Simulation summary

- Ag7Cu2 (P-1), (100) surface, 9.3 Å film: DFT-PBEsol E_vac − EF 4.33 eV
- LaNiAu2 (Cmcm), (001) surface, 15.0 Å film: HISS E_vac − EF 4.22 eV
- Sn2GaY6(10-10) (P-62m, no. 189), 14.2 Å thick layer: DFT-r2SCAN E_vac − EF 2.95 eV
- Ga3PdIr2(101) (P4/mmm, no. 123), 8.4 Å thick layer: DFT-PBEsol E_vac − EF 4.46 eV
- MoZr2N3(100) (C2/m, no. 12), 5.7 Å thick layer: DFT-r2SCAN E_vac − EF 3.19 eV
- Al8CuRh2(010) (C2/m, no. 12), 6.8 Å thick layer: HISS E_vac − EF 4.42 eV
- delta-TiH2 (Fm-3m), (111) surface, 12.6 Å film: DFT (LDA) E_vac − EF 4.50 eV
- Al2Ni2PtCo(110) (P4mm, no. 99), 6.0 Å thick layer: DFT-PBEsol E_vac − EF 4.97 eV